Computed values

Ba4Zn2Ga3 intermetallic (C2/m) was studied in r²SCAN, where its electrons per atom (filled shells, Ba 5p) equals 6.0, its band centre from the Fermi level (filled shells, Ba 5p) equals -14.22 eV, its electrons per atom (filled shells, Zn 3d) equals 10, its band centre from the Fermi level (filled shells, Zn 3d) equals -7.32 eV, its electrons per atom (filled shells, Ga 4s) equals 1.5 and its band centre from the Fermi level (filled shells, Ga 4s) equals -5.90 eV.